Calculated properties

compound	symmetry	method	remark	formation energy per atom [eV atom⁻¹]
Zr5In2Pb	I4/mmm, No. 139	DFT (r2SCAN)	-	-0.34
TiCoNi2Al4	P4/mmm, No. 123	MS-B86bl	-	-0.51
Au2Bi2O2SSe	P4mm, No. 99	DFT (LDA)	-	-0.70
W4Cr3	R-3m, No. 166	DFT (r2SCAN)	-	0.22
Ti2Mn2Pt2AlGe	P-4m2, No. 115	DFT-PBEsol	-	-0.58
Y3Ni2ZnAl3	P-62m	OFR2	doubtful: it includes the strain energy of another functional's geometry	-0.54
Sc2Si2O7 (scandium pyrosilicate)	P21/c, No. 14	DFT (r2SCAN)	-	-3.47
Ge3SnS2Se2	Pmm2	DFT (r2SCAN)	-	-0.22